At the HSE06 level, Hg substituting for Al (site 1 of 2) in tetragonal ordered Ga0.25Al0.75As (I-42m, No. 121) (1 in 12) (remark: doubtful: it includes the strain energy of another functional's geometry) shows a substitution energy of 2.33 eV.
At the r²SCAN level, Ga substituting for Pt in tetragonal HfRhPtZn intermetallic (I-4m2, No. 119) (1 in 8) shows a substitution energy of 2.10 eV.
At the r²SCAN level, Nb substituting for Mo in MoAl12 (Im-3) (1 in 4) (remark: doubtful) shows a substitution energy of 0.53 eV.
According to HSE06, Nb substituting for Ta (site 1 of 3) in trigonal TaMoC2 (tantalum molybdenum carbide) (P3, No. 143) (1 in 9) (remark: doubtful: it includes the strain energy of another functional's geometry) has a substitution energy of 0.09 eV.
According to PBEsol, Sn substituting for Sb (site 1 of 4) in orthorhombic Ga2In3PSb4 (Imm2, No. 44) (1 in 12) has a substitution energy of 0.60 eV.
At the r²SCAN level, Zn substituting for Fe in rhombohedral MnFeIrAl intermetallic (R3m, No. 160) (1 in 8) (remark: doubtful: it includes the strain energy of another functional's geometry) shows a substitution energy of -0.63 eV.
According to SevenNet-l3i5 (machine-learned potential), Cu substituting for Ni in MnFe2Ni (P4mm) (1 in 9) has a substitution energy of 0.17 eV.
According to HSE06+D3(BJ), Br substituting for I (next to 1 Ca and 2 Sr) in SrCaI4 (P2/m) (1 in 16) has a substitution energy of -0.42 eV.
At the MACE-MPA-0 (machine-learned potential) level, P substituting for S (site 2 of 2) in orthorhombic selenium monosulfide (P212121, No. 19) (1 in 16) (remark: doubtful: it includes the strain energy of another functional's geometry) shows a substitution energy of 0.31 eV.
According to SevenNet-l3i5 (machine-learned potential), Sb substituting for Se (3-fold site) in monoclinic Cs2BaCd2Se4 (cesium barium cadmium selenide) (C2/m, No. 12) (1 in 12) has a substitution energy of 1.66 eV.
At the revTPSS level, Mg substituting for Ca in tetragonal CaRhGe3 (calcium rhodium germanide) (I4mm, No. 107) (1 in 5) (remark: doubtful: it includes the strain energy of another functional's geometry) shows a substitution energy of 2.06 eV.
At the r2SCAN+D3(BJ)-ATM level, Sc substituting for Zr in MgLa2ZrO6 (P21/c) (1 in 4) shows a substitution energy of 2.67 eV.
At the PET-OMAD-S (machine-learned potential) level, Pt substituting for Au (14-fold site) in monoclinic CaNi4Au8 intermetallic (C2/m, No. 12) (1 in 16) shows a substitution energy of 0.05 eV.
According to PBEsol, Hf substituting for Ca in tetragonal CaCuPtGe2 (calcium copper platinum germanide) (I-4m2, No. 119) (1 in 5) has a substitution energy of 1.14 eV.
At the HSE06 level, Si substituting for P in tetragonal copper selenophosphate (I-42m, No. 121) (1 in 4) (remark: doubtful: it includes the strain energy of another functional's geometry) shows a substitution energy of -0.86 eV.
At the r2SCAN+rVV10 level, Al substituting for Pd in orthorhombic KNaPdSe2 (potassium sodium palladium selenide) (Cmc21, No. 36) (1 in 6) shows a substitution energy of 0.00 eV.